Computed values

r²SCAN on r²SCAN+rVV10 geometries predicts that intact adsorbed Hf(OMe)4 on a-SiO2 (4.1 Si-CH3/nm²) (surface coverage 0.69 nm⁻²) (remark: one small patch, and a learned potential made the glass) has an adsorbate-induced vacuum level shift relative to the adsorbate-free surface of -0.54 eV. r²SCAN on r²SCAN+rVV10 geometries predicts that reacted HCl (split into Cl (on Al) and H (on O)) on bare α-Al2O3(0001) (coverage 0.73 per nm²) (remark: other products may be lower) has an adsorbate-induced vacuum level shift relative to the adsorbate-free surface of 0.67 eV. r²SCAN on r²SCAN+rVV10 geometries predicts that reacted CF3COOH (inserted into a surface Si-Si bond) on Si(100)-(2×1), with one Cl on each dimer atom (coverage 0.85 per nm²) (remark: other products may be lower) has an adsorbate-induced vacuum level shift relative to the adsorbate-free surface of -0.10 eV.